DFT results

crystal & system & theory & remark & NQCC C_Q for Ga-71 [MHz] \\
\hline
amorphous InGaZnO4 with a low mass density of 5.53 g cm⁻³ & Ga atom (bonded to 3 O and 1 H; to 4 O without the defect; 1.67 Å from the defect) at an O vacancy holding one H (charge +1; as H on metal; the missing O was bonded to 1 Ga and 2 Zn; nearest metals Ga at 1.7 Å, Zn at 2.0 Å, Ga at 3.0 Å, Zn at 3.1 Å and Ga at 3.7 Å) & LAK on r²SCAN geometries & such values missed their lab check; a learned potential made the glass; the sign means little, as η is near 1 & 14.5 \\